Calculated properties

| Compound | Case | Functional | Mean Zn–host bond length ⟨d⟩ at a site in the outermost atomic layer [Å] | Mean Zn–host bond length with Zn one atomic layer below the topmost layer [Å] | Mean Zn–host bond length d_avg at a site in the third atomic layer [Å] | Mean Zn-host bond length in the third subsurface layer [Å] | Average bond length between a Zn atom in the sixth atomic layer and its host neighbors [Å] |
|---|---|---|---|---|---|---|---|
| GaAs (110) (clean surface, in-plane strain +3.0%) | neutral Zn atom on Ga's site, 1.44 nm² surface cell | r2SCAN+rVV10 | 2.44 | 2.49 | 2.48 | 2.47 | 2.47 |